crystal, symmetry, system, theory, remark, highest optical phonon frequency at Γ [1/cm]
CaCs2GeCl6, "Fm-3m, #225", -, DFT (r2SCAN), without LO-TO splitting, 270
Cu5Ga, Cmmm, -1% biaxial strain in the (001) plane, hybrid DFT (HSE06), without LO-TO splitting, 221
MoTa4, "R-3m, #166", -, EAM (force field), without LO-TO splitting, 186
CdMg3Se4, "P-4m2, #115", -, DFT (r2SCAN), without LO-TO splitting, 325